compound & symmetry & system & method & remark & result \\
\hline
Li$_{2}$CuO$_{2}$ & Immm & $\mathrm{v_{Cu}}^{0}$ defect, 25-atom simulation cell & GGA-PBEsol & doubtful & DOS within ~0.4 eV of E$_{F}$ 0.279 states/eV per atom \\
SnSi$_{4}$CGe$_{4}$ & Cm & $\mathrm{v_{Si}}^{0}$ defect (site 3 of 4), 30-atom simulation cell & BLYP & - & DOS within ~0.4 eV of E$_{F}$ 0.134 states/eV per atom \\
Ti$_{5}$Al$_{2}$C$_{3}$ & R-3m & $\mathrm{Pb_{Al}}$ defect, dopant: Pb, 16.7% & r²SCAN & - & DOS within ~0.4 eV of E$_{F}$ 0.323 states/eV per atom \\
TiWO$_{5}$ & Pmn2$_{1}$ & $\mathrm{F_{O}}$ defect (next to 1 Ti and 1 W), dopant: F, 10% & r²SCAN & - & DOS within ~0.4 eV of E$_{F}$ 0.204 states/eV per atom \\
SrCuP & P63/mmc & neutral Cu vacancy, 24-atom cell & PBE+D3 & doubtful & DOS within ~0.4 eV of E$_{F}$ 0.172 states/eV per atom \\
TiRuO4 & Cmmm & N substituting for O (next to 2 Ru and 1 Ti), 25% N & GGA-PBE & - & DOS within ~0.4 eV of E$_{F}$ 0.264 states/eV per atom \\
MnFe$_{3}$ & P-6m2 & - & GGA-PBE & - & DOS within ~0.4 eV of E$_{F}$ 1.291 states/eV per atom \\
W$_{2}$MoSi$_{6}$ & C2/m & - & GGA-PBE & - & DOS within ~0.4 eV of E$_{F}$ 0.133 states/eV per atom \\
Nb$_{2}$WMoS$_{8}$ & Pmm2 & - & LDA & - & DOS within ~0.4 eV of E$_{F}$ 0.382 states/eV per atom \\
GeSiCSn & P3m1 & - & LAK & - & DOS within ~0.4 eV of E$_{F}$ 0.035 states/eV per atom \\
ordered Zr$_{0.5}$Ti$_{0.5}$N & P-6m2 & $\mathrm{Hf_{Ti}}$ defect, dopant: Hf, 25% & GGA-PBEsol & - & DOS within ~0.4 eV of E$_{F}$ 0.296 states/eV per atom \\
Hf$_{5}$Ga$_{3}$ & P6$_{3}$/mcm & $\mathrm{Nb_{Hf}}$ defect (15-fold site), dopant: Nb, 10% & GGA-PBE & - & DOS within ~0.4 eV of E$_{F}$ 0.680 states/eV per atom \\
tetragonal WSi$_{2}$ & I4/mmm & $\mathrm{Si_{W}}^{0}$ defect, 27-atom simulation cell & r²SCAN & - & DOS within ~0.4 eV of E$_{F}$ 0.198 states/eV per atom \\
monoclinic HfSnTe3S & Pm, monoclinic & - & LDA & - & DOS within ~0.4 eV of E$_{F}$ 0.362 states/eV per atom; alloy formation enthalpy from the P2/m parent compounds HfSnS$_{4}$ and HfSnTe$_{4}$ -21.96 meV/atom \\
rock-salt ScN & Fm-3m & $\mathrm{In_{Sc}}$ defect, 1 in every 16 substituted & GGA-PBE & - & DOS within ~0.4 eV of E$_{F}$ 0.024 states/eV per atom \\
ullmannite NiSbS & - & - & GGA-PBEsol & - & DOS within ~0.4 eV of E$_{F}$ 0.454 states/eV per atom \\